First-principles data

According to MACE-MPA-0 (machine-learned potential), NbCu$_{3}$Se$_{2}$S$_{2}$ [Cmm2] (+1% isotropic strain within the (001) plane) has an E$_{strained}$ − E$_{unstrained}$ of 1.233 meV atom⁻¹ and an average in-plane normal stress (+ tensile, − compressive) of 0.862 GPa.
At the r²SCAN level, Zn$_{3}$CaO$_{4}$ [Amm2] shows an energy relative to the ordered I$\bar{4}$2m structure of 46.83 meV atom⁻¹.
At the HSE06@PBE level, high cristobalite (silica) (+2.4% uniaxial strain parallel to [111]) shows a theoretical E$_{gap}$ of 7.0 eV. Experimentally, unstrained SiO2 (amorphous) has a band gap of 8.8 eV (photoconductivity threshold taken as the gap).
At the HSE06 level, MoWS$_{2}$Te$_{2}$ [P3m1] shows a theoretical min. direct gap of 1.584 eV.
At the LDA level, a two-dimensional crystal of Pt$_{2}$TiSe$_{3}$S$_{3}$ (remark: doubtful) shows an ionisation energy of 5.6 eV.
According to PBE, NiPd$_{3}$Ge$_{2}$Si$_{2}$ [Pm] (-1.5% uniaxial strain parallel to [100]) has a lattice parameter along the a axis of 5.513 angstrom, a b-axis lattice constant of 3.541 angstrom, a unit-cell parameter c of 6.187 angstrom, a D$_{calc}$ of 7.965 g cm⁻³, an average distance from each atom to its closest neighbor of 2.424 angstrom and a shortest center-to-vertex distance in the Ni coordination polyhedron of 2.405 angstrom.
At the r²SCAN level, WMo2 [P-3m1] (+3.6% biaxial strain in the (0001) plane, other dimensions held) (remark: without LO-TO splitting) shows a highest Γ-point phonon frequency of 203 cm⁻¹.
According to PBE, InScN$_{2}$ [R$\bar{3}$m] (+1.2% uniaxial strain parallel to [1$\bar{1}$00]) has a lowest zone-centre optic mode frequency (negative when imaginary) of 118.6 cm⁻¹ and a relative permittivity ε$_{r}$ (electronic contribution, averaged over directions) of 9.302.